| Crystal | Space group | Case | Method | Remark | Formation energy [eV] |
|---|---|---|---|---|---|
| Cd2OS | Pnma | neutral cadmium-site vacancy (VCd) (4-fold site), 32-atom supercell, referenced to the pure elements | HSE | doubtful: it includes the strain energy of another functional's geometry | 4.74 |
| Li6PO5Cl | F-43m | neutral interstitial chlorine (Cl(i)), 52-atom supercell, referenced to the pure elements | r²SCAN | - | 6.48 |
| Sr3TiAl2O9 | P-3m1 | neutral aluminum-site vacancy (VAl), 45-atom supercell, referenced to the pure elements | GGA-PBEsol | - | 13.23 |
| In3GaAl3P7 | Cm | neutral indium antisite on the aluminum site (InAl) (site 2 of 3), 42-atom supercell, referenced to the pure elements | r²SCAN+rVV10 | - | 0.66 |
| Cu2SnCl6 | - | neutral Cu vacancy in a sheet, 36-atom cell, from the pure elements | LDA | doubtful: it includes the strain energy of another functional's geometry | -0.04 |
| Sc8C2O | C2/m | neutral carbon-site vacancy (VC), 33-atom supercell, referenced to the pure elements | HSE | doubtful: it includes the strain energy of another functional's geometry | 2.04 |
| TiTa3Nb2C3 | P3m1 | neutral tantalum antisite on the niobium site (TaNb) (site 1 of 2), 36-atom supercell, referenced to the pure elements | GGA-PBEsol | - | -0.17 |
| La2HfZrPt2 | C2/c | neutral platinum antisite on the hafnium site (PtHf), 24-atom supercell, referenced to the pure elements | PET-MAD-S 1.6 (machine-learned potential) | - | -0.08 |
| Zr4N3 | I4/mmm | neutral carbon interstitial (C(i)), 35-atom supercell, N-rich conditions | OFR2 | doubtful: it includes the strain energy of another functional's geometry | -2.73 |
| Hf4NbC2N3 | C2/m | neutral nitrogen-site vacancy (VN) (next to 6 Hf), 30-atom supercell, referenced to the pure elements | PET-MAD-S 1.6 (machine-learned potential) | - | 3.62 |
| In3GaP4 | I212121 | neutral P-on-In antisite (site 2 of 3), 32-atom cell, from the pure elements | r²SCAN | doubtful: it includes the strain energy of another functional's geometry | 2.83 |
| Cs2RbGaF6 | Fm-3m | neutral rubidium antisite on the cesium site (RbCs), 40-atom supercell, referenced to the pure elements | r²SCAN | - | 0.21 |
| PtPd6Au | P4/mmm | neutral palladium-site vacancy (VPd) (next to 2 Au, 8 Pd and 2 Pt), 32-atom supercell, referenced to the pure elements | PET-OMAD-S (machine-learned potential) | - | 1.36 |
| La2Rh4CuSn3 | P-4m2 | neutral tin antisite on the rhodium site (SnRh) (site 3 of 3), 30-atom supercell, referenced to the pure elements | PET-OMAD-S (machine-learned potential) | doubtful: it relaxed to a cell whose proportions differ from the given one's by over 8% | 0.70 |
| Sn8Si7C | Cm | neutral Sn interstitial, 48-atom cell, from the pure elements | PET-OMat-S (machine-learned potential) | - | 1.31 |
| In7GaP3As5 | P1 | neutral As-on-In antisite (site 6 of 7), 32-atom cell, from the pure elements | SevenNet-0+D3(BJ) (machine-learned potential) | - | 0.97 |